## titanium aluminum nitride (Ti2AlN) [R-3m, no. 166]
r²SCAN results
electric field gradient Vzz at Ti: 0.92 ×10²¹ V/m²
electric field gradient asymmetry η at the titanium nucleus: 0.00
abs(CQ) for Ti: 5.48 MHz
maximum titanium nuclear quadrupole resonance (NQR) frequency: 1.17 MHz
electric field gradient Vzz at Al: -4.62 ×10²¹ V/m²
electric field gradient asymmetry η at the aluminum nucleus: 0.00

## C2H12B2N2 [P2_1/c, no. 14]
r²SCAN+rVV10 results
electric field gradient Vzz at C: 4.22 ×10²¹ V/m²
electric field gradient asymmetry η at the carbon nucleus: 0.59
electric field gradient Vzz at B: 1.38 ×10²¹ V/m²
electric field gradient asymmetry η at the boron nucleus: 0.25
abs(CQ) for B: 1.35 MHz
maximum boron nuclear quadrupole resonance (NQR) frequency: 0.684 MHz